Task: estimate the r2SCAN+rVV10 with HSE06 band edges result for a substitutional nitrogen impurity at the sulfur site (N$_{\mathrm{S}}$) in rhombohedral HfS$_2$ (R$\bar{3}$m, rhombohedral) (Wyck. 6c, x/a = 0, y/b = 0, z/c = 0.21) (remark: further charges may be stable).
Answer: unpaired-spin count for q = 0 1 and unpaired-spin count for q = -1 0.00

Task: estimate the r2SCAN with HSE06 band edges result for antisite titanium on the tin sublattice (Ti$_{\mathrm{Sn}}$) in tetragonal O$_4$Sn$_2$Ti (P4$_2$/mbc, tetragonal) (remark: further charges may be stable).
Answer: unpaired-spin count for q = +2 0.00 and unpaired-spin count for q = +1 1

Q: What does r2SCAN with HSE06 band edges give for O vacancy in DyNbO4 (I41/a) (remark: further charges may be stable)?
A: The unpaired-spin count for q = +2 is 0.00, the unpaired-spin count for q = +1 is 1 and the unpaired-spin count for q = 0 is 0.00.

Q: What does r2SCAN with HSE06 band edges give for a substitutional zirconium impurity at the scandium site (Zr$_{\mathrm{Sc}}$) in cubic O$_4$Sc$_2$Zn (Fd$\bar{3}$m, cubic) (remark: further charges may be stable)?
A: The unpaired-spin count for q = +1 is 0.00 and the unpaired-spin count for q = 0 is 1.

Task: estimate the r2SCAN with HSE06 band edges result for interstitial W in cubic Sc2O3 (Ia-3) (remark: further charges may be stable).
Answer: unpaired-spin count for q = +6 0.00, unpaired-spin count for q = +5 1, unpaired-spin count for q = +4 2, unpaired-spin count for q = +3 3, unpaired-spin count for q = +1 1 and unpaired-spin count for q = 0 0.00

Q: What does r2SCAN with HSE06 band edges give for a substitutional germanium impurity at the arsenic site (Ge$_{\mathrm{As}}$) in monoclinic AsAuO$_4$ (C2/c, monoclinic) (remark: further charges may be stable)?
A: The unpaired-spin count for q = 0 is 1 and the unpaired-spin count for q = -1 is 0.00.

Q: What does r2SCAN with HSE06 band edges give for the nitrogen self-interstitial (N$_{\mathrm{i}}$) in orthorhombic Ba$_2$N$_8$Si$_5$ (Pmn2$_1$, orthorhombic)?
A: The unpaired-spin count for q = +1 is 0.00, the unpaired-spin count for q = 0 is 1, the unpaired-spin count for q = -1 is 0.00 and the unpaired-spin count for q = -3 is 0.00.

Task: estimate the r2SCAN with HSE06 band edges result for Ba vacancy in Ba2YTaO6 (I4/m) (remark: further charges may be stable).
Answer: unpaired-spin count for q = +2 0.00, unpaired-spin count for q = -1 1 and unpaired-spin count for q = -2 0.00